formula, symmetry, case, functional, remark, result
Ag9InSnBi, P3m1, +1% biaxial strain in the (0001) plane, GGA-PBE, -, average volume per atom 20.1 Å³ per atom
K2PbSiTe4, C2/m, +1.5% biaxial strain in the (001) plane, GGA-PBE, -, average volume per atom 35.0 Å³ per atom
TiV3O8, P2/m, +0.5% biaxial strain in the (001) plane, GGA-PBEsol, -, average volume per atom 9.9 Å³ per atom
HfZrTi2O8, C222, -, GGA-PBEsol, -, a 5.480 angstrom; length of lattice vector b 10.08 angstrom; unit cell dimension c 5.480 angstrom; mass density 5.412 g/cm3; average nearest-neighbor distance 1.975 angstrom
Mg3HgSTe3, Pmm2, -, GGA-PBEsol, -, average volume per atom 30.8 Å³ per atom
BiTeI, -, "atomically thin sheet, -1% biaxial strain in its plane", GGA-PBEsol, doubtful, VBM depth below vacuum 5.83 eV
V2ZrSi2, I4/mmm, -, GGA-PBE, -, formation enthalpy -0.62 eV atom⁻¹
Zn8S5Se3, P3m1, +1% biaxial strain in the (0001) plane, GGA-PBEsol, -, average volume per atom 20.7 Å³ per atom
Na2NiTiO4, P2/m, "+1.5% biaxial strain in the (100) plane, other dimensions held", GGA-PBE, -, max. atomic spin moment m_s 1.555 Bohr magnetons; E_strain 3.564 meV per atom; mean biaxial stress (tension positive) 3.973 GPa
TiPt2NiSi4, Pm, +2.25% uniaxial strain along [010], GGA-PBE, -, average volume per atom 14.9 Å³ per atom
orthorhombic Ba2LaCu3O7, -, +1% biaxial strain in the (001) plane, r²SCAN, -, average volume per atom 13.9 Å³ per atom
Sc3AlO6, R3, -, RPBE, -, formation enthalpy -3.23 eV atom⁻¹
V6SnGe, Pm-3, -, SevenNet-0 (machine-learned potential), -, minimum optical phonon frequency ω_min at the Γ point (imaginary modes negative) 105.3 cm⁻¹
CrCTe, Pmn2_1, +2% biaxial strain in the (010) plane, GGA-PBE, -, a 3.461 angstrom; length of lattice vector b 4.631 angstrom; unit cell dimension c 5.905 angstrom; mass density 6.723 g/cm3; average nearest-neighbor distance 2.115 angstrom; minimum first-shell coordination distance d_min of C 2.080 angstrom
CuZnSe2, R3m, -1% biaxial strain in the (0001) plane, r²SCAN, -, (0001) out-of-plane strain 0.848 %
CoTiNi2Ge4, Pm, +2% biaxial strain in the (100) plane, GGA-PBEsol, -, a 5.311 angstrom; length of lattice vector b 3.655 angstrom; unit cell dimension c 5.850 angstrom; mass density 7.527 g/cm3; average nearest-neighbor distance 2.384 angstrom; minimum first-shell coordination distance d_min of Co 2.345 angstrom
TaSi3C4, Pm, at 3 GPa, GFN1-xTB (tight binding), -, average volume per atom 11.9 Å³ per atom
In2TeSe, R3m, -, PBE+D3(BJ), without LO-TO splitting, top zone-centre optical mode 206 cm⁻¹
AlCu, P4/mmm, +2% biaxial strain in the (110) plane, r²SCAN, -, DOS near E_F (about ±0.2 eV) 0.296 states/eV per atom; mean magnitude of the group velocity on the Fermi surface 9.487 10⁵ m/s; E_strain 9.035 meV per atom; mean biaxial stress (tension positive) 5.186 GPa
Hg2PbS2Se, I-4m2, -, GGA-PBE, -, directionally averaged hole effective mass (harmonic mean) 0.381 m₀; C11 57.42 GPa; C12 27.79 GPa; C13 37.48 GPa; C33 50.55 GPa
Ni3Cu, I4/mmm, -, MEAM (force field), -, average volume per atom 11.1 Å³ per atom
KScPb2O6, Amm2, -, PW91, doubtful, DOS near E_F (about ±0.2 eV) 0.076 states/eV per atom
PtCd2, Fm-3m, -, GGA-PBEsol, -, average nearest-neighbor distance 2.734 angstrom; a 6.313 angstrom; mean distance d_avg of the 4 nearest atoms from the Cd site 2.734 angstrom
Cs2SnI6, Fm-3m, +1.5% biaxial strain in the (001) plane, r²SCAN, -, calculated bandgap 0.46 eV